Simulation summary

[PET-MAD (a learned potential)] Sb hopping along Si⁴⁺-O-Sn(for Si⁴⁺) in amorphous SiO2, model A (across 14: Si-O-Si 130°): formation energy referenced to the atom in crystalline Si = 2.72 eV, reaction energy of the hop = -2.47 eV
[a tunnelling model on r2SCAN (VASP, relaxed)] B_Si at the a-Ti0.50Si0.50/Si contact (plane 5, site 4, 4 Si neighbours, sample 1): log₁₀(ρc in Ω·cm²) = -9.33
[r2SCAN meta-GGA] S for Si in plane 4 (site 6, with 4 Si as neighbours) at a contact of amorphous Ti0.50Si0.50 on Si, wide sample 8: volume increase due to the dopant = 3.73 Å^3, residual ΔE after dopant removal = 0.0010 eV, unsigned residual change in volume following dopant removal = 0.48 Å^3
[r2SCAN (CP2K, on a learned potential's structure)] Σ5(310) Cu GB with O_i at site 1: specific resistance γR = 0.9285 fΩ m²
[PET-MAD (a learned potential)] Ba hopping along Si⁴⁺-O-Si⁴⁺ in amorphous SiO2, model A (across 1: Si-O-Si 119°): formation energy referenced to the atom in crystalline Si = -6.66 eV, reaction energy of the hop = 2.74 eV
[HSE06 with spin–orbit coupling] Al substituting for Si in atomic plane 2 of the interface between amorphous Ti0.50(Si,Ge)0.50 and Si0.5Ge0.5 (site 2, coordinated by 2 Ge and 2 Si, sample 5): segregation energy with respect to a bulk site = -0.289 eV, ΔSBH for electrons = 0.554 eV
[a tunnelling model on HSE06 with spin–orbit coupling] gallium dopant replacing silicon at film site 7, next to 7 Ti and 1 Si atoms, in sample 15 of an amorphous Ti0.50Si0.50 contact to silicon: log₁₀(ρc in Ω·cm²) = -8.69
[r2SCAN (our DFT code, relaxing)] (134) Σ13 coincidence-site-lattice boundary of molybdenum with an interstitial oxygen atom in hole 3: average segregation energy per defect = -1.99 eV, GB expansion eGB = 0.451 Å, specific resistance γR = 0.9993 fΩ m²
[PET-MAD (a learned potential)] Ir Σ5(210) grain boundary with substitutional P at the tight site: average segregation energy per defect = -0.926 eV, interfacial energy of the grain boundary = 0.502 J/m2, GB expansion eGB = 1.06 Å
[a tunnelling model on HSE06 with spin–orbit coupling] Sn_Si at the a-Pt0.50Si0.50/Si contact (plane 2, site 1, 4 Si neighbours, sample 2): log₁₀(ρc in Ω·cm²) = -8.51
[r2SCAN (VASP, on a learned potential's structure, coarse mesh)] a Σ13(510) grain boundary in Mo with B in hole 1: average segregation energy per defect = -3.68 eV, interfacial energy of the grain boundary = -0.393 J/m2
[a tunnelling model on HSE06 with spin–orbit coupling] In for Si in plane 2 (site 3, with 1 Ti and 4 Si as neighbours) at a contact of amorphous Ti0.62Si0.38 on Si, sample 2: log₁₀(ρc in Ω·cm²) = -8.84
[PET-MAD (a learned potential)] a Σ5(310) grain boundary in Mo with C in hole 1 and C in hole 2 and S for its roomy atom: average segregation energy per defect = -1.18 eV, GB expansion eGB = 1.77 Å
[the mean of r2SCAN and BEEF-vdW] O2 on the palladium (111) surface at an oxygen coverage of 3/8 monolayer (oxygen placed away from the pair): E_act (O2 diss.) = 0.66 eV, E_ads(O2, dissociative) = -0.334 eV, work function prior to adsorption of O2 = 6.20 eV
[HSE06 (VASP, on relaxed structures)] Ge hopping along Si¹⁺-O-Si²⁺ at a Si(110)/SiO2 interface, model A (across 10: Si-O-Si 139°) at +4.2% strain: reaction energy of the hop = 0.382 eV, activation barrier Ea for the diffusion jump = 3.44 eV
[PET-MAD (a learned potential)] a Σ3(112) grain boundary in Mo with C for its roomy atom, in a 2-fold cell: average segregation energy per defect = 1.05 eV, GB expansion eGB = 0.592 Å
[OrbMol (a learned potential, on PBE0 structures)] SiHCl insertion into H3Si-SH: E(TS) − E(separated reactants) for insertion = 3.31 kJ/mol, ΔrE = -184.32 kJ/mol
[LDA (SIESTA, unrelaxed, basis: double-ζ polarised)] a Σ19(331) grain boundary in Co: specific resistance γR = 0.4596 fΩ m²
[r2SCAN meta-GGA] a Σ3(112) grain boundary in W with Si for its roomy atom: average segregation energy per defect = -0.468 eV, GB expansion eGB = 1.11 Å, specific resistance γR = 1.873 fΩ m²
[CCSD(T) at the basis limit] CH2O leaving F3Si-OCH2F: activation energy = 1.365 eV, energy change of the reaction = -0.007 eV
[LDA (SIESTA, unrelaxed, minimal basis)] (10-12) grain boundary in ruthenium doped interstitially with carbon at position 2: specific resistance γR = 0.4873 fΩ m²
[HSE06 (VASP, on relaxed structures, mesh: 4)] As atom jumping along Si(0)–Si(III)–O in Si(001)/SiO2 interface model A (entry 2, Si–Si = 2.33 Å, Si–O–Si = 124°) at strain ε = -1.2%: formation energy referenced to the atom in crystalline Si = 1.93 eV, reaction energy of the hop = 2.01 eV
[a tunnelling model on HSE06 with spin–orbit coupling] Si-site P at the junction of amorphous Ni0.50Si0.50 with Si (sample no. 2, layer 2, site no. 4, local environment: 1 Ni, 4 Si): log₁₀(ρc in Ω·cm²) = -9.15
[PET-MAD (a learned potential)] a Σ3(111) grain boundary in W with H for its tight atom: average segregation energy per defect = -0.951 eV, GB expansion eGB = 0.391 Å